| formula | space group | system | method | remark | energy of substitution [eV] |
|---|---|---|---|---|---|
| Nb3B4 | C2/m | Ti substituting for Nb (7-fold site), 1 in 15 | r²SCAN+SOC | doubtful: it includes the strain energy of another functional's geometry | -0.59 |
| Sc3Cu2Zn3 | P-62m | Al substituting for Zn, 1 in 9 | r²SCAN | - | -0.32 |
| Y3CuSiS7 | P63 | Sb substituting for S (site 2 of 3), 1 in 14 | r²SCAN | - | 3.89 |
| CaH6MgRu | F-43m | substitutional Fe on the Ru site, on 1 of 4 sublattice sites | r²SCAN | - | 0.95 |
| MnNa2O6Te | R3 | substitutional Cr on the Mn site, on 1 of 4 sublattice sites | r²SCAN+rVV10 | doubtful: the run may have ended in a false, metastable or unconverged electronic or spin state | 0.17 |
| B6Y | Pm-3m | substitutional Ga on the B site, on 1 of 24 sublattice sites | OFR2 | doubtful: it includes the strain energy of another functional's geometry | 3.17 |
| CoSn2 | I4/mcm | substitutional Al on the Co site, on 1 of 8 sublattice sites | PET-OMat-S (machine-learned potential) | - | 0.46 |
| ZrNi2Si2 | I4/mmm | Hf substituting for Zr, 1 in 5 | PET-OMAD-S (machine-learned potential) | - | 0.31 |
| FrPbSb | C2/m | substitutional Sn on the Sb site, on 1 of 12 sublattice sites | HSE | doubtful: it includes the strain energy of another functional's geometry | 0.86 |
| VMoSb4 | Cm | W substituting for Mo, 1 in 6 | mBEEF | doubtful: it includes the strain energy of another functional's geometry | 0.75 |
| Cl2O6Sr | Fdd2 | substitutional Br on the Cl site, on 1 of 8 sublattice sites | HSE | doubtful: it includes the strain energy of another functional's geometry | 0.66 |
| CuAlS2 | P-4m2 | Co substituting for Cu, 1 in 16 | r²SCAN | - | 0.83 |